Simulation summary

We ran vdW-DF2 on HgPb3S2Se2 (space group Pmm2, no. 25) and found that its formation energy from the elements is -0.49 eV/atom.